{"compound": "CsKMgS2", "space_group": "P-4m2", "method": "DFT (LDA)", "volume [Å³ per atom]": 29.3}